Simulation summary

ωB97M-V/C-PCM//B3LYP-D4 with no outer waters and a literature proton hydration energy run on [Zr(OH)4(H2O)2](aq) + C2F3O2⁻(aq) + H⁺(aq) ⇌ [Zr(C2F3O2)(OH)3(H2O)2](aq) + H2O, ligand, in any protonation state: trifluoroacetate (remark: not checked against measurements, and ωB97M-V/SMD's mean absolute error on binding constants is 8.1 log units) finished: decimal logarithm of the equilibrium constant K at 25 °C = 6.1
r2SCAN+rVV10 run on fluorinated m-HfO2(-111) with 18.3 F/nm², reaction Hf* + 4 F* + 3 HCl(g) → Hf vacancy + HfFCl3(g) + 3 HF(g) at a top Hf atom (originally bonded to already come out onto the surface, 6.3 Å from its site, and has 6 F), in a rebuilt form of the surface, 1.31 nm² cell (remark: this method missed its lab check on which materials etch; the surface has many rebuilt forms, and lower ones may exist; the surface is metastable, as it has a lower form) finished: overall reaction energy, normalised to the number of atoms removed = 3.41 eV